rev-vdW-DF2 gives the CH3NCH + O → CH3NC + OH reaction with all species adsorbed on Cu(111) (remark: this method missed its lab check) an activation barrier from reactants adsorbed at infinite separation of 0.64 eV.
optB88-vdW//rev-vdW-DF2 predicts that the reaction of adsorbed acac with adsorbed O to give adsorbed CH3C(O)CHC(CH2)O and OH on Ru(0001) (acac: acetylacetonate) (remark: the same calculation in rev-vdW-DF2 missed its lab check) has an activation barrier from reactants adsorbed at infinite separation of 1.40 eV.
r²SCAN+rVV10//rev-vdW-DF2 predicts that the reaction Al(CH3)3Br* + MoO2Br* → Al(CH3)2Br* + MoO2(CH3)Br* on Mo(321) (remark: the same calculation in rev-vdW-DF2 missed its lab check; the program warned about an electronic state; close to its periodic image, so may depend on the cell's size; the path may rise further; only an estimate, as no saddle converged; further bonds break past the saddle) has an activation barrier from reactants adsorbed at infinite separation of 0.40 eV.
rev-vdW-DF2 gives RuCl4* + SiI3* → RuCl3* + SiClI3* on Ru/Si-terminated RuSi(110) (CsCl-type) (remark: this method missed its lab check; the path may rise further; only an estimate, as no saddle converged; further bonds break past the saddle; the top lies below the separated reactants or products) an activation barrier from reactants adsorbed at infinite separation of 1.21 eV.